With r²SCAN0, we obtain for AlCa7Mg24O32 (Fmmm) a magnetization M of 0.0 μB per atom.

With r²SCAN, we obtain for Ba2MnO4 (Pnma) a magnetization M of 0.0 μB per atom.